r²SCAN predicts that AcScSO6 in P312 has a crystal density of 5.697 g cm⁻³, an average nearest-neighbor distance of 1.820 Å, a lattice parameter a of 5.105 Å, a cell length c of 5.166 Å and an average S-site bond length (6 nearest neighbors) of 1.682 Å.
r²SCAN gives tetragonal WPd$_{6}$Zn in P4/mmm a volume per atom of 14.7 Å^3/atom.
r²SCAN gives ε-TiO (remark: without LO-TO splitting) a highest phonon wavenumber at q = 0 (without LO–TO splitting) of 590 1/cm.
r2SCAN+rVV10 predicts that hexagonal TiWSe$_{2}$Te$_{2}$ in P-6m2 (using the NbWSe$_{2}$Te$_{2}$ cell parameters) has an average nearest-neighbor distance of 2.650 Å and an average Ti-site bond length (6 nearest neighbors) of 2.734 Å.
In the lab, unstrained La2O3 (P-3m1) shows a band gap of 6.0 eV (approximate). HLE16 predicts that A-type La$_{2}$O$_{3}$ (sheared by +3.6% between the [1-100] and [0001] axes) (remark: doubtful) has a calculated band gap of 2.24 eV.
r2SCAN+rVV10 gives orthorhombic CrAu$_{5}$ in Pmmm a total magnetic moment per atom of 0.00 Bohr magnetons per atom.
PET-MAD-S 1.6 (machine-learned potential) predicts that Cd3HgZn3S7 in R3m has a polycrystalline shear modulus in the Voigt-Reuss-Hill approximation of 20.32 GPa, a modulus of elasticity (Hill average) of 55.07 GPa, an elastic stiffness c11 of 91.87 GPa, an elastic stiffness c12 of 46.81 GPa, an elastic stiffness c13 of 44.19 GPa and an elastic stiffness c33 of 117.8 GPa.
GGA-PBEsol predicts that tetragonal ZnIn$_{2}$SnN$_{4}$ in I-4 has a volume per atom of 14.4 Å^3/atom.
r2SCAN+D3(BJ) gives tetragonal Na$_{2}$HOCl in P4mm a lowest optical phonon frequency at Γ (imaginary shown as negative) of 89.65 1/cm.
HSE predicts that hexagonal Ti$_{3}$In$_{3}$Al$_{2}$ in P-62m (remark: without LO-TO splitting) has a highest phonon wavenumber at q = 0 (without LO–TO splitting) of 324 1/cm.
r2SCAN-L gives monoclinic K$_{3}$YLu$_{2}$Te$_{6}$ in C2/m a volume per atom of 34.6 Å^3/atom.
PET-MAD-S 1.6 (machine-learned potential) predicts that beta-Ga$_{2}$O$_{3}$ ([100] axis strained uniaxially by -0.8%) has an E$_{strained}$ − E$_{unstrained}$ of 0.359 meV per atom and a uniaxial stress σ (positive in tension) of -1.368 GPa.
r²SCAN gives rhombohedral Ga$_{3}$BSb$_{4}$ in R3m a crystal density of 5.618 g cm⁻³, an average nearest-neighbor distance of 2.510 Å, a lattice parameter a of 4.187 Å, a cell length c of 41.29 Å and a mean first-shell distance at the Sb site of 2.565 Å.
r²SCAN predicts that monoclinic ordered La$_{2}$Se$_{0.75}$S$_{2.25}$ in Pm has an average electron effective mass of 0.49 m_e.
PBEsol+SOC gives tetragonal Fr$_{2}$CuF$_{5}$ in P4/mmm a density of electronic states g(E) within roughly 0.2 eV on either side of the Fermi level of 0.453 states/eV per atom, a largest local spin magnetic moment μ$_{spin}$ of 0.502 μ_B and a maximum absolute local orbital moment of 0.065 μ_B.
DFT-LDA gives rhombohedral ZrTe$_{2}$ in R-3m ([11-20] axis strained uniaxially by +1.2%) a calculated band gap of 0.00 eV.